According to GGA-PBEsol, LiRuO3 in #12 has an atomic volume of 10.1 A^3/atom.